| formula | space group | functional | result |
|---|---|---|---|
| Ba2PBr | R-3m | DD-RSH-CAM with spin-orbit coupling | theoretical band-gap energy 2.36 eV |
| Rb2FeO3 | Cmcm | r2SCAN | volume 16.7 Å3/atom |
| AlMgNaF6 | P321 | PBE0 | theoretical band-gap energy 10.36 eV |
| AlPrSi | I4_1md | r2SCAN | rigidity modulus 64 GPa; elastic modulus 153 GPa |